formula; symmetry; case; theory; remark; isotropic hyperfine constant a(²⁹Si) [MHz]; b(²⁹Si) (A∥ = a + 2b) [MHz]
zircon-type ZrSiO₄; -; N_O-V_O pair, charge 0, spin 1/2, about Cs symmetry, nucleus: Si with 2 O at 1.63 Å and 1 N at 1.64 Å, with the most spin; r²SCAN on HSE06 geometries; "this charge is never the stable one; the isotropic part lacks core polarization"; -294; -35.4
diamond cubic Si; Fd-3m; Bi on Si's site next to Te on Si's site, charge 0, spin 1/2, about C3v symmetry, nucleus: Si with 3 Si at 2.33 to 2.34 Å and 1 Te at 2.58 Å, with the most spin, mean of 3 alike; PBEsol on HSE06 geometries; "probably depends on the cell's size; the isotropic part lacks core polarization"; -7.10; -7.54
4H-carborundum; P6₃mc, no. 186; B_C-Ge_Si pair, 4H polytype, charge 0, spin 1/2, on the hexagonal site of Si and the quasi-cubic site of C, about C1 symmetry, nucleus: Si with 4 C at 1.88 to 1.89 Å, 4.81 Å from the atom with the most spin; DD-PBE0 on HSE06 geometries; "rough, as it's sensitive to the k-mesh; the isotropic part lacks core polarization"; 9.60; -2.76
w-aluminium nitride; -; C_N-Si_Al pair, charge +1, spin 1/2, about Cs symmetry, nucleus: Si with 3 N at 1.78 Å and 1 C at 1.82 Å, part of the defect, 1.82 Å from the atom with the most spin; r²SCAN on HSE06 geometries; the isotropic part lacks core polarization; 28.0; -0.37
β-trisilicon tetranitride; -; C_Si-Ti_Si pair, charge -3, spin 1/2, about C1 symmetry, nucleus: Si with 4 N at 1.65 to 1.75 Å, 3.08 Å from the atom with the most spin; r²SCAN on HSE06 geometries; the isotropic part lacks core polarization; -25.5; -1.29